We ran TASK on gallium substituting for hafnium near the interface of amorphous HfO₂ on amorphous InGa₃Zn₂O₈ (a-HfO₂ side, 5.8 Å from interface 2, site with 7 O nearest neighbors) (remark: one site in one model; one charge is only metastable; the glass itself may hold the carrier; includes a wider rearrangement of the stack; the same calculation in HSE06 missed its lab check) and found that its (0/-1) charge transition level above the VBM of amorphous InGa₃Zn₂O₈ is -0.66 eV.
We ran HISS on nitrogen substituting for oxygen near the interface of amorphous Al₂O₃ on amorphous InGa₃Zn₂O₈ (6.3 angstroms inside the InGa₃Zn₂O₈ (amorphous) from interface 1) (remark: one site in one model; a metastable level in HSE06; the same calculation in HSE06 missed its lab check) and found that its (+1/0) charge transition level above the VBM of amorphous InGa₃Zn₂O₈ is 2.81 eV and its (0/-1) charge transition level above the VBM of amorphous InGa₃Zn₂O₈ is 2.50 eV.